* freestanding (-111)-oriented monoclinic ZrO2 (P21/c) thin film with a thickness of 6 cation layers, 2 H2O per face per 44 Å² cell, with 2 La substituting Zr and 1 O vacancy in the same cell, dopants in the first cation layer: r2SCAN+rVV10 (remark: not checked against measurements; includes a lasting rearrangement of the host) solution energy (taking up hexagonal La2O3 and giving off monoclinic ZrO2) -0.207 eV per La
* freestanding (111)-oriented monoclinic Hf0.5Zr0.5O2 (P21/c) thin film with a thickness of 6 cation layers, Hf and Zr in alternate planes, bare, doped with 1 La for Hf and 1 interstitial H per 49 Å² cell, dopants in the second cation layer: LDA on r2SCAN+rVV10 geometries (remark: not checked against measurements) solution energy (taking up hexagonal La2O3 and H2O and giving off monoclinic HfO2) -0.396 eV per La, change on doping in the vacuum-level step (face near the dopants minus far face) -0.02 eV